Calculated properties

## B1 magnesia, Au_Mg, charge 0, spin 1/2, about D4h symmetry, nucleus: Mg with 6 O at 1.93 to 2.13 Å, 4.3 Å from the atom with the most spin, mean of 2 alike
r2SCAN on HSE06 geometries results
C_Q(²⁵Mg): -11.2 MHz
atomic spin population (Voronoi partitioning): -0.001 electrons

## alpha-quartz silicon dioxide, Mg_Si–Li_i pair, charge 0, spin 1/2, about C1 symmetry, nucleus: Mg with 4 O at 1.83 to 1.99 Å and 1 Li at 2.60 Å, part of the defect, 1.99 Å from the atom with the most spin
HSE06 results
C_Q(²⁵Mg): -16.3 MHz
nuclear quadrupole coupling asymmetry η: 0.40
atomic spin population (Voronoi partitioning): -0.002 electrons
integrated s spin density inside the atomic PAW sphere: -0.001 electrons
p-projected spin magnetization within the atom's PAW sphere: -0.002 electrons

## w-aluminum nitride, B_Al–Mg_Al pair, charge 0, spin 1/2, about Cs symmetry, nucleus: Mg with 4 N at 2.02 to 2.12 Å, part of the defect, 3.08 Å from the atom with the most spin
HSE06 results
C_Q(²⁵Mg): -5.65 MHz
nuclear quadrupole coupling asymmetry η: 0.50
atomic spin population (Voronoi partitioning): 0.000 electrons